DFT results

| Crystal | Symmetry | System | Theory | Remark | Result |
|---|---|---|---|---|---|
| CsCoO2 | Cmce | - | PBE+U | - | heat of formation -1.53 eV atom⁻¹ |
| Ga2Al2SbPAs2 | Ama2 | - | PBE0@PBE | - | calculated band gap 2.05 eV |
| W$_{2}$CuNiAl$_{8}$ | P4/mmm | - | EAM (force field) | doubtful: it relaxed to a cell whose proportions differ from the given one's by over 8% | min. optical phonon freq. at Γ (imag. as negative) -100.5 cm⁻¹ |
| Pb$_{7}$Si | P3m1 | - | r²SCAN+D3(BJ) | doubtful: it includes the strain energy of another functional's geometry | heat of formation 0.34 eV atom⁻¹ |
| CdS | P63mc | +1.5% biaxial strain in the (10-10) plane | Stillinger-Weber (force field) | - | E(ε) − E(0) 4.525 meV atom⁻¹; mean in-plane stress σ$_{∥}$ (positive = tensile) 1.914 GPa |
| PbGeO$_{4}$ | Pmn2$_{1}$ | - | SevenNet-0+D3(BJ) (machine-learned potential) | - | Hill shear modulus 61.54 GPa; VRH Young's modulus 162.7 GPa |
| Sb$_{2}$S$_{2}$Te | I4/mmm | at 1.5 GPa | TPSS | - | calculated band gap 0.00 eV |
| AsTe | Fm-3m | +1% biaxial strain in the (111) plane, other dimensions held | r2SCAN | doubtful | electronic density of states near the Fermi level (within about 0.2 eV) 0.506 states/eV per atom; average v$_{F}$ 15.19 10⁵ m/s |
| MnSnTa2O8 | C2/m | spins ferromagnetic | PBEsol | - | volume 14.4 A^3/atom |
| cubic GeTiO$_{3}$ | - | - | MACE-MPA-0 (machine-learned potential) | - | Hill shear modulus 59.92 GPa; VRH Young's modulus 159.5 GPa; stiffness matrix element C11 271.9 GPa; stiffness matrix element C12 99.64 GPa; stiffness matrix element C44 46.82 GPa; ν$_{H}$ 0.331 |
| MgSn$_{2}$ZnO$_{4}$ | Pmmm | on the lattice of MgCd2ZnO4 | r2SCAN | - | mean nearest-neighbour (NN) spacing 2.211 Å; average distance from the Sn site to its 6 nearest neighbors 2.271 Å |
| RhPtO$_{4}$ | Cmmm | +1.5% uniaxial strain along [010], other dimensions held | LDA | doubtful: the average over energy may be far from the value at the Fermi level itself, and can even change the other way | electronic density of states near the Fermi level (within about 0.2 eV) 0.677 states/eV per atom |
| MgZnO2 | P3m1 | +1% biaxial strain in the (11-20) plane | MACE-MPA-0 (machine-learned potential) | - | E(ε) − E(0) 1.358 meV atom⁻¹; mean in-plane stress σ$_{∥}$ (positive = tensile) 1.785 GPa |
| beta-CoGa | - | -4.5% biaxial strain in the (001) plane, other dimensions held | LAK | - | calculated band gap 0.00 eV |
| Pt$_{3}$Ni$_{3}$Sb$_{2}$ | P-4m2 | - | PET-OMat-S (machine-learned potential) | - | volume 15.1 A^3/atom |
| Nb$_{2}$Zr$_{3}$N$_{5}$ | R-3m | - | PBE | - | crystallographic density D$_{x}$ 7.602 g/cm³; mean nearest-neighbour (NN) spacing 2.253 Å; cell length a 3.199 Å; c 39.16 Å; average distance from the Nb site to its 6 nearest neighbors 2.230 Å |
| ZrTi$_{2}$N$_{3}$ | Immm | +1% biaxial strain in the (001) plane | r2SCAN | - | electronic density of states near the Fermi level (within about 0.2 eV) 0.421 states/eV per atom; E(ε) − E(0) 3.598 meV atom⁻¹; mean in-plane stress σ$_{∥}$ (positive = tensile) 5.552 GPa |
| Ba$_{5}$Mn$_{5}$O$_{14}$ | P-3m1 | - | r2SCAN | - | calculated E$_{g}$ sampled on the k-grid (possibly larger than the full-zone gap, set to 0 when less than 0.1 eV) 0.44 eV |
| MgHfSb$_{2}$ | R-3m | - | r²SCAN+rVV10 | - | heat of formation -0.44 eV atom⁻¹ |
| K5AgS3 | P-62m | - | PBEsol | - | min. optical phonon freq. at Γ (imag. as negative) 32.28 cm⁻¹ |
| YInAlGaO$_{6}$ | R3 | - | r²SCAN+D3(BJ)-ATM | - | volume 10.6 A^3/atom |
| Re4S3Te5 | P3m1 | - | rVV10 | - | min. optical phonon freq. at Γ (imag. as negative) 10.73 cm⁻¹ |
| Ag$_{8}$Sb$_{3}$As | P4mm | - | PBEsol | - | electronic density of states near the Fermi level (within about 0.4 eV) 0.342 states/eV per atom |
| HfTaC$_{2}$ | P2/m | - | PBE | - | average distance from the Hf site to its 6 nearest neighbors 2.300 Å |